{"compound": "hexagonal ZrMoS4", "space_group": "P-6m2", "method": "rev-vdW-DF2", "formation energy [eV/atom]": -1.22}
{"compound": "beta-Sn3N4", "space_group": "P63/m", "method": "DFT (PBE)", "remark": "doubtful: it includes the strain energy of another functional's geometry", "formation energy [eV/atom]": 0.36}